Computed values

amorphous In-Zn oxide (In:Zn = 5:1), O atom (bonded to 3 In and 1 Zn; 3.31 Å from the defect) at an O vacancy (charge +2; the missing O was bonded to 4 In; nearest metals In at 2.3 Å, In at 2.7 Å, In at 2.7 Å, In at 2.9 Å and In at 3.5 Å)
functional: HSE06 on r2SCAN geometries
remark: such values missed their lab check; a learned potential made the glass; includes a lasting rearrangement of the glass
¹⁷O C_Q: 3.56 MHz

amorphous gallium-zinc oxide (1:1 Ga:Zn), O atom (bonded to 2 Ga and 1 Zn at 1.81 to 1.96 Å), defect-free, quenched sample 5
functional: HSE06 on r2SCAN geometries
remark: such values missed their lab check; a learned potential made the glass
¹⁷O C_Q: 4.99 MHz

non-crystalline In–Ga–Zn oxide with [In]:[Ga]:[Zn] = 1:1:4, O atom (bonded to 1 In, 1 Ga and 2 Zn; to 1 Ga and 2 Zn without the defect; 3.33 Å from the defect) at interstitial H (charge -1; as a hydroxyl; nearest metals Zn at 2.4 Å, Ga at 2.6 Å, Zn at 2.6 Å, Ga at 2.7 Å and Zn at 2.8 Å)
functional: LAK on r2SCAN geometries
remark: such values missed their lab check; a learned potential made the glass; the structure isn't a minimum in HSE06; it may ionize in a larger cell; metals trap two of the electrons, and in HSE06 such forms are almost never as stable as charge +1; includes a lasting rearrangement of the glass
¹⁷O C_Q: -2.74 MHz

amorphous indium-gallium oxide (1:2 In:Ga), O atom (bonded to 1 In and 2 Ga at 1.84 to 2.20 Å), defect-free, quenched sample 7
functional: HSE06 on r2SCAN geometries
remark: such values missed their lab check; a learned potential made the glass
¹⁷O C_Q: -4.47 MHz

amorphous gallium-zinc oxide (1:5 Ga:Zn), O atom (bonded to 4 Zn; 3.38 Å from the defect) at an O vacancy holding one H (charge +1; as H on metal; the missing O was bonded to 5 Zn; nearest metals Zn at 2.1 Å, Zn at 2.1 Å, Zn at 2.4 Å, Zn at 2.4 Å and Zn at 2.8 Å)
functional: r²SCAN
remark: such values missed their lab check; a learned potential made the glass
¹⁷O C_Q: 2.00 MHz
quadrupolar asymmetry: 0.77

amorphous indium-gallium oxide (2:1 In:Ga), O atom (bonded to 2 In and 1 Ga; 2.99 Å from the defect) at interstitial H (charge -1; as a hydroxyl; nearest metals Ga at 2.6 Å, In at 2.7 Å, In at 2.7 Å, In at 2.8 Å and Ga at 3.0 Å)
functional: r²SCAN
remark: such values missed their lab check; a learned potential made the glass; it may ionize in a larger cell; metals trap two of the electrons, and in HSE06 such forms are almost never as stable as charge +1
¹⁷O C_Q: 3.20 MHz
quadrupolar asymmetry: 0.43

non-crystalline In–Ga–Zn oxide with [In]:[Ga]:[Zn] = 3:1:1, O atom (bonded to 3 In and 1 Ga; 2.72 Å from the defect) at an O vacancy (charge +2; the missing O was bonded to 3 In; nearest metals In at 2.2 Å, In at 2.5 Å, In at 3.1 Å, Ga at 3.5 Å and In at 3.5 Å)
functional: r²SCAN
remark: such values missed their lab check; a learned potential made the glass
¹⁷O C_Q: 3.46 MHz
quadrupolar asymmetry: 0.35

amorphous indium-gallium oxide (1:5 In:Ga), O atom (neighbours Ga at 1.94 Å (which has 3 O), Ga at 1.94 Å (5 O), In at 2.12 Å (6 O); 3.54 Å from the defect) at an O vacancy (charge 0; the missing O was bonded to 3 Ga; nearest metals Ga at 1.9 Å, Ga at 2.2 Å, Ga at 2.4 Å, Ga at 2.6 Å and Ga at 3.9 Å)
functional: LAK on r2SCAN geometries
remark: such values missed their lab check; a learned potential made the glass
¹⁷O C_Q: 3.08 MHz
quadrupolar asymmetry: 0.68

amorphous In-Ga oxide (In:Ga = 1:1), O atom (bonded to 1 In and 2 Ga; 3.23 Å from the defect) at interstitial H (charge -1; as H on metal; nearest metals In at 1.8 Å, In at 2.1 Å, In at 3.1 Å, Ga at 3.3 Å and Ga at 3.3 Å)
functional: r²SCAN
remark: such values missed their lab check; a learned potential made the glass; usually not the lowest form at this charge; includes a lasting rearrangement of the glass
¹⁷O C_Q: 5.13 MHz
quadrupolar asymmetry: 0.23

amorphous indium-gallium oxide (3:1 In:Ga), O atom (bonded to 4 In; 2.28 Å from the defect) at an O vacancy (charge +2; the missing O was bonded to 4 In; nearest metals In at 2.1 Å, In at 2.2 Å, In at 2.4 Å, In at 2.6 Å and In at 3.5 Å)
functional: LAK on r2SCAN geometries
remark: such values missed their lab check; a learned potential made the glass; the structure isn't a minimum in HSE06
¹⁷O C_Q: 2.99 MHz

non-crystalline In–Ga–Zn oxide with [In]:[Ga]:[Zn] = 3:2:1, O atom (bonded to 3 In; to 4 In without the defect; 2.52 Å from the defect) at an O vacancy (charge 0; the missing O was bonded to 2 In, 1 Ga and 1 Zn; nearest metals Zn at 1.5 Å, Ga at 1.7 Å, In at 2.2 Å, In at 2.7 Å and In at 3.2 Å)
functional: HSE06 on r2SCAN geometries
remark: such values missed their lab check; a learned potential made the glass
¹⁷O C_Q: 4.40 MHz

amorphous In-Zn oxide (In:Zn = 2:1), O atom (bonded to 3 In and 1 Zn; 3.09 Å from the defect) at an O vacancy (charge +2; the missing O was bonded to 3 In; nearest metals In at 1.9 Å, In at 2.2 Å, In at 2.5 Å, In at 3.0 Å and In at 3.2 Å)
functional: r²SCAN
remark: such values missed their lab check; a learned potential made the glass; the sign means little, as η is near 1
¹⁷O C_Q: 3.18 MHz
quadrupolar asymmetry: 0.96

non-crystalline In–Ga–Zn oxide with [In]:[Ga]:[Zn] = 2:3:1, O atom (bonded to 4 In; 3.49 Å from the defect) at interstitial H (charge -1; as H on metal; nearest metals In at 1.8 Å, In at 2.1 Å, Ga at 2.7 Å, Ga at 2.8 Å and In at 3.2 Å)
functional: LAK on r2SCAN geometries
remark: such values missed their lab check; a learned potential made the glass; the structure isn't a minimum in HSE06; usually not the lowest form at this charge; includes a lasting rearrangement of the glass; the sign means little, as η is near 1
¹⁷O C_Q: 1.68 MHz

amorphous gallium-zinc oxide (1:2 Ga:Zn), O atom (bonded to 1 Ga and 3 Zn at 1.85 to 2.12 Å), defect-free, quenched sample 6
functional: r²SCAN
remark: such values missed their lab check; a learned potential made the glass
¹⁷O C_Q: 3.19 MHz
quadrupolar asymmetry: 0.66

amorphous In-Ga-Zn oxide (In:Ga:Zn = 2:1:3), O atom (bonded to 3 In and 1 Ga; 3.55 Å from the defect) at interstitial H (charge +1; as a hydroxyl; nearest metals In at 2.5 Å, Zn at 2.6 Å, In at 2.6 Å, Zn at 2.7 Å and Zn at 2.8 Å)
functional: LAK on r2SCAN geometries
remark: such values missed their lab check; a learned potential made the glass
¹⁷O C_Q: 2.57 MHz

a-In₂O₃, O atom (bonded to 3 In; to 4 In without the defect; 3.49 Å from the defect) at interstitial H (charge -1; as a hydroxyl; nearest metals In at 2.5 Å, In at 2.6 Å, In at 2.8 Å, In at 2.9 Å and In at 3.3 Å)
functional: HSE06 on r2SCAN geometries
remark: such values missed their lab check; a learned potential made the glass; it may ionize in a larger cell; metals trap two of the electrons, and in HSE06 such forms are almost never as stable as charge +1
¹⁷O C_Q: 4.94 MHz

non-crystalline InGaZnO₄ formed by cooling at 3 kelvin per picosecond, O atom (bonded to 2 In and 1 Ga at 1.81 to 2.20 Å), defect-free, quenched sample 6
functional: HSE06 on r2SCAN geometries
remark: such values missed their lab check; a learned potential made the glass
¹⁷O C_Q: 5.74 MHz

amorphous indium-zinc oxide (1:2 In:Zn), O atom (bonded to 2 In and 2 Zn at 1.97 to 2.28 Å), defect-free, quenched sample 3
functional: r²SCAN
remark: such values missed their lab check; a learned potential made the glass
¹⁷O C_Q: 2.67 MHz
quadrupolar asymmetry: 0.60

non-crystalline In–Ga–Zn oxide with [In]:[Ga]:[Zn] = 1:1:2, O atom (bonded to 2 In and 2 Zn; 3.70 Å from the defect) at an O vacancy (charge +2; the missing O was bonded to 2 In and 2 Zn; nearest metals Zn at 2.3 Å, In at 2.3 Å, In at 2.3 Å, Zn at 2.8 Å and Zn at 3.2 Å)
functional: r²SCAN
remark: such values missed their lab check; a learned potential made the glass
¹⁷O C_Q: 2.86 MHz
quadrupolar asymmetry: 0.71

non-crystalline In–Ga–Zn oxide with [In]:[Ga]:[Zn] = 2:1:2, O atom (bonded to 2 In, 1 Ga and 1 Zn; 3.32 Å from the defect) at interstitial H (charge +1; as a hydroxyl; nearest metals Zn at 2.4 Å, Zn at 2.4 Å, In at 2.5 Å, In at 2.6 Å and Ga at 2.7 Å)
functional: r²SCAN
remark: such values missed their lab check; a learned potential made the glass
¹⁷O C_Q: 3.85 MHz
quadrupolar asymmetry: 0.69

a-Ga₂O₃, O atom (bonded to 3 Ga; 3.12 Å from the defect) at interstitial H (charge +1; as a hydroxyl; nearest metals Ga at 2.5 Å, Ga at 2.5 Å, Ga at 2.7 Å, Ga at 2.9 Å and Ga at 3.1 Å)
functional: r²SCAN
remark: such values missed their lab check; a learned potential made the glass
¹⁷O C_Q: 5.87 MHz
quadrupolar asymmetry: 0.14

amorphous gallium-zinc oxide (5:1 Ga:Zn), O atom (bonded to 3 Ga; 3.59 Å from the defect) at interstitial H (charge -1; as a hydroxyl; nearest metals Ga at 2.4 Å, Ga at 2.5 Å, Zn at 2.8 Å, Ga at 2.9 Å and Ga at 3.0 Å)
functional: LAK on r2SCAN geometries
remark: such values missed their lab check; a learned potential made the glass; metals trap two of the electrons; includes a lasting rearrangement of the glass
¹⁷O C_Q: 5.31 MHz

non-crystalline In–Ga–Zn oxide with [In]:[Ga]:[Zn] = 1:4:1, O atom (of a hydroxyl; neighbours Ga at 1.91 Å (which has 4 O), Ga at 1.98 Å (4 O); H at 0.988 Å; 0.99 Å from the defect) at interstitial H (charge -1; as a hydroxyl; nearest metals Ga at 2.5 Å, Ga at 2.5 Å, Ga at 2.7 Å, Ga at 2.9 Å and Zn at 2.9 Å)
functional: LAK on r2SCAN geometries
remark: such values missed their lab check; a learned potential made the glass; metals trap two of the electrons, and in HSE06 such forms are almost never as stable as charge +1; includes a lasting rearrangement of the glass
¹⁷O C_Q: 7.03 MHz
quadrupolar asymmetry: 0.62

non-crystalline In–Ga–Zn oxide with [In]:[Ga]:[Zn] = 10:1:1, O atom (bonded to 4 In at 2.13 to 2.32 Å), defect-free, quenched sample 5
functional: r²SCAN
remark: such values missed their lab check; a learned potential made the glass
¹⁷O C_Q: -0.81 MHz
quadrupolar asymmetry: 0.85

non-crystalline In–Ga–Zn oxide with [In]:[Ga]:[Zn] = 2:1:1, O atom (bonded to 2 In and 2 Zn; 3.15 Å from the defect) at an O vacancy (charge 0; the missing O was bonded to 1 In and 2 Ga; nearest metals Ga at 1.1 Å, Ga at 1.7 Å, In at 2.6 Å, In at 3.0 Å and Zn at 3.3 Å)
functional: r²SCAN
remark: such values missed their lab check; a learned potential made the glass
¹⁷O C_Q: 3.73 MHz
quadrupolar asymmetry: 0.59

amorphous indium-zinc oxide (1:1 In:Zn), O atom (bonded to 2 In and 2 Zn; 3.14 Å from the defect) at an O vacancy holding two H (charge 0; as two H on metals; the missing O was bonded to 3 In; nearest metals In at 1.9 Å, In at 2.3 Å, In at 2.4 Å, Zn at 3.2 Å and Zn at 3.3 Å)
functional: HSE06 on r2SCAN geometries
remark: such values missed their lab check; a learned potential made the glass; includes a lasting rearrangement of the glass
¹⁷O C_Q: 1.63 MHz

non-crystalline In–Ga–Zn oxide with [In]:[Ga]:[Zn] = 5:1:6, O atom (bonded to 3 In and 1 Zn; 3.26 Å from the defect) at an O vacancy (charge 0; the missing O was bonded to 3 In and 1 Zn; nearest metals Zn at 1.6 Å, In at 2.1 Å, In at 2.3 Å, In at 2.8 Å and In at 2.9 Å)
functional: HSE06 on r2SCAN geometries
remark: such values missed their lab check; a learned potential made the glass
¹⁷O C_Q: -1.84 MHz

amorphous In-Ga-Zn oxide (In:Ga:Zn = 1:3:6), O atom (bonded to 1 In and 2 Zn at 1.84 to 2.13 Å), defect-free, quenched sample 8
functional: r²SCAN
remark: such values missed their lab check; a learned potential made the glass
¹⁷O C_Q: 5.72 MHz
quadrupolar asymmetry: 0.12

non-crystalline In–Ga–Zn oxide with [In]:[Ga]:[Zn] = 5:1:3, O atom (bonded to 2 In and 2 Zn; 3.65 Å from the defect) at interstitial H (charge +1; as a hydroxyl; nearest metals Zn at 2.3 Å, Zn at 2.4 Å, Zn at 2.6 Å, In at 2.8 Å and Zn at 3.0 Å)
functional: HSE06 on r2SCAN geometries
remark: such values missed their lab check; a learned potential made the glass
¹⁷O C_Q: 4.59 MHz

amorphous Ga-Zn oxide (Ga:Zn = 2:1), O atom (bonded to 2 Ga and 1 Zn; 2.20 Å from the defect) at interstitial H (charge -1; as a hydroxyl; nearest metals Ga at 2.5 Å, Zn at 2.5 Å, Zn at 2.5 Å, Ga at 3.0 Å and Ga at 3.0 Å)
functional: HSE06 on r2SCAN geometries
remark: such values missed their lab check; a learned potential made the glass; metals trap two of the electrons; includes a lasting rearrangement of the glass
¹⁷O C_Q: 6.41 MHz

amorphous indium-zinc oxide (1:3 In:Zn), O atom (bonded to 1 In and 3 Zn at 1.94 to 2.20 Å), defect-free, quenched sample 5
functional: HSE06 on r2SCAN geometries
remark: such values missed their lab check; a learned potential made the glass
¹⁷O C_Q: 2.49 MHz